Computed values

YCoAl₅ in P4/mmm, +2% uniaxial strain along [100] by PBEsol+DMFT → maximum long-time d-shell magnetic moment in the paramagnetic phase 0.000 μ_B, maximum equal-time d-shell moment 1.324 μ_B, quasiparticle mass enhancement 1.094
BaCa₂Bi₂ in P3̄m1 by r2SCAN → harmonic average of the effective mass of holes over crystal directions 0.415 mₑ
CrPt₄ in I4/m by LAK (remark: not the ground state) → near-Fermi-level density of states (DOS, window half-width ≈ 0.2 eV) 1.269 states/eV per atom, largest atomic spin magnetic moment 0.283 μ_B
NaAgHgGeSSe₃ in P1, -2% biaxial strain in the (010) plane by HSE06 → calculated direct band gap 1.294 eV, E_strain 2.605 meV atom⁻¹, mean in-plane stress σ_∥ (positive = tensile) -0.758 GPa
TaAg3Zn2 in P4/mmm by PBEsol → ρλ perpendicular to the c-axis 7.795 10⁻¹⁶ Ω m², c-axis resistivity scaling figure of merit (ρ_0λ) 16.67 10⁻¹⁶ Ω m², isotropic Poisson ratio (VRH) 0.368, longitudinal sound speed in the polycrystalline material 4.060 km/s, v_t (polycrystal) 1.855 km/s, θ_D^el 248.4 K
Ga₆N₅As in P31m by SevenNet-0+D3(BJ) (machine-learned potential) → G_H 45.24 GPa, Hill Young's modulus E_H 119.7 GPa, elastic constant C11 165.5 GPa, elastic constant C12 82.07 GPa, elastic constant C13 76.63 GPa, elastic constant C33 219.5 GPa
MnNiO2 in Cmmm by optB88-vdW → calculated band gap E_g 0.00 eV
ordered Si₀.₅Sn₀.₅ in Fmmm, +0.8% biaxial strain in the (010) plane by r2SCAN → maximum distance from Si to its first-shell neighbors 2.631 Å, ε_⊥ (normal to the (010) plane) -0.630 %
MgSe in P4₂/mnm, +0.8% biaxial strain in the (100) plane by PBEsol+D4 → E_strain -1.428 meV atom⁻¹, mean in-plane stress σ_∥ (positive = tensile) -0.366 GPa
RbTaO₃ in Cmmm, on the lattice of KTaO3 by HSE06 → calculated direct band gap 4.145 eV
L12 Pt3Ag in Pm-3m by optB86b-vdW → wavenumber of the lowest-lying optical phonon at the Brillouin zone centre (negative if imaginary) 121.6 cm^-1
Ta₄NiIr₇ in C2/m by MACE-MPA-0 (machine-learned potential) → incompressibility 323 GPa
VTiSi in I4/mmm by MACE-MPA-0 (machine-learned potential) → wavenumber of the lowest-lying optical phonon at the Brillouin zone centre (negative if imaginary) 144.8 cm^-1
In₂BSb₃ in P3m1 by PBEsol → wavenumber of the lowest-lying optical phonon at the Brillouin zone centre (negative if imaginary) 22.48 cm^-1
SrPt₃Ga₄ in P4/mmm by HSE06 → V/N 19.2 Å^3/atom
In₄Ga₃N₂As₅ in R3m by PET-OMAD-S (machine-learned potential) → formation energy 0.08 eV per atom
LaCr₂Si₂C in P4/mmm, -0.5% uniaxial strain along [001] by HSE06 → V/N 14.2 Å^3/atom
La₂ScRhZn₂ in I4/mmm by HISS+SOC (remark: doubtful: the cell and its end members may not have kept one structure) → mixing enthalpy with respect to P4/mmm Sc₃RhZn₂ and P4/mmm La₃RhZn₂ 88.15 meV atom⁻¹
Fe₂CoPd₃ in P2/m by r2SCAN → D_calc 9.983 g/cm3, avg. NN distance r_NN 2.656 Å, lattice parameter a 4.592 Å, b-axis length 2.704 Å, c 6.567 Å, β (conventional cell) 92.01 degrees
HfTiN2S in I4mm, -1% biaxial strain in the (001) plane by LDA → calculated band gap E_g 0.55 eV
CaGa₂O₄ in P2₁ by r2SCAN → wavenumber of the lowest-lying optical phonon at the Brillouin zone centre (negative if imaginary) 72.56 cm^-1, relative permittivity ε_r (electronic contribution, averaged over directions) 3.215, orientationally averaged refractive index in the long-wavelength limit 1.793 [experiment: CaGa2O4 (phase not stated): refractive index 1.751 (at 589 nm, least principal value)]
AgAlS₂ in P3m1, +3% biaxial strain in the (0001) plane by PBEsol → wavenumber of the lowest-lying optical phonon at the Brillouin zone centre (negative if imaginary) 49.64 cm^-1, relative permittivity ε_r (electronic contribution, averaged over directions) 7.932, orientationally averaged refractive index in the long-wavelength limit 2.816, refractive index difference n_e − n_o 0.112 [experiment: unstrained AgAlS2 (chalcopyrite, I-42d): refractive index 2.3]
SnSb₂S₂Te₂ in R3m, +1.6% uniaxial strain along [1-100] by r2SCAN+rVV10 → V/N 28.5 Å^3/atom
BeZn₅SSe₅ in Pm by PET-MAD-S 1.6+D3(BJ) (machine-learned potential) → V/N 20.9 Å^3/atom
LaAuZn in P6̄m2 by PET-OMat-S (machine-learned potential) → formation energy -0.69 eV per atom
NaPCO in R-3 by r2SCAN → low-frequency dielectric constant 6.0
Na2MgHfTe4 in P2/m by HSE06 → calculated band gap E_g 0.92 eV
Ga2O3 in R-3 by PBEsol → wavenumber of the lowest-lying optical phonon at the Brillouin zone centre (negative if imaginary) 133.2 cm^-1, relative permittivity ε_r (electronic contribution, averaged over directions) 4.248, orientationally averaged refractive index in the long-wavelength limit 2.061 [experiment: Ga2O3 (C2/m): refractive index 1.93; Ga2O3 (β, C2/m): electronic permittivity 3.6]
Zr6GaSi in Pm-3 by LDA → formation energy -0.39 eV per atom
ZrSeS₄ in P2/m by r2SCAN+D3(BJ) → harmonic average of the effective mass of holes over crystal directions 0.223 mₑ
SbRh₃ in Pm3̄m by AM05 → formation energy -0.24 eV per atom
Ga₃Al₂N₂Sb₃ in R3m by r2SCAN → formation energy 0.11 eV per atom